Computed values

Crystal  Case  Method  Remark  Ionization energy of occupied level 7, counted from the highest, degenerate levels grouped [eV]  Ionization energy of occupied level 8, counted from the highest, degenerate levels grouped [eV]  Ionization energy of occupied level 9, counted from the highest, degenerate levels grouped [eV]  Ionization energy of occupied level 10, counted from the highest, degenerate levels grouped [eV]  Ionization energy of occupied level 11, counted from the highest, degenerate levels grouped [eV]  Ionization energy of occupied level 12, counted from the highest, degenerate levels grouped [eV]
gaseous Ir(MeCp)(cod)  name: (1,5-cyclooctadiene)(methylcyclopentadienyl)iridium  G0W0@ωB97X-D3(BJ)//ωB97X-D3(BJ)  not checked against measurements  9.9  10.1  10.9  12.0  12.1  12.3